At the HSE06+D3 level, BaHgSiTe4 in I-4 shows an energy of formation of -0.70 eV/atom.
At the r2SCAN level, trigonal Mn₂C in P3̄1m shows an energy of formation of -0.04 eV/atom.
According to r2SCAN, monoclinic SrMnP₂ in P2₁/m has an energy of formation of -0.98 eV/atom.
At the PBE level, hexagonal CsCrF₄ in P6̄2m shows an energy of formation of -2.77 eV/atom.
At the PBE level, orthorhombic SrMgAu in Pnma shows an energy of formation of -0.62 eV/atom.
At the r2SCAN level, Mn2TaN3 in Cc shows an energy of formation of -0.88 eV/atom.
At the r2SCANh level, monoclinic Na₂TeO₃ in Cc shows an energy of formation of -1.55 eV/atom. Measurements on Na2TeO3 (P21/c) find a formation enthalpy of -1003 kJ/mol.
At the r2SCAN+U level, monoclinic Li₂CrO₃ in C2/m shows an energy of formation of -2.16 eV/atom.
According to r2SCAN+rVV10, tetragonal KMo₂N₂F₅ in I4/mmm has an energy of formation of -1.97 eV/atom.
At the HSE06 level, monoclinic Li₆NICl₂ in C2/m shows an energy of formation of -1.20 eV/atom.
At the PBE level, YCuAl in P-62m shows an energy of formation of -0.47 eV/atom.
According to PBE, L12 ScGa₃ in Pm3̄m has an energy of formation of -0.49 eV/atom.
At the r2SCAN level, tetragonal LaCrOTe in P4/nmm shows an energy of formation of -2.08 eV/atom.
At the r2SCAN+rVV10 level, tetragonal PbCd(CN₂)₂ in I4̄2d shows an energy of formation of 0.07 eV/atom.
At the r2SCAN level, tetragonal NaTlMg₂F₆ in P4/mmm shows an energy of formation of -3.26 eV/atom.
At the r2SCAN+rVV10 level, orthorhombic PbB₂O₃F₂ in Pba2 shows an energy of formation of -2.61 eV/atom.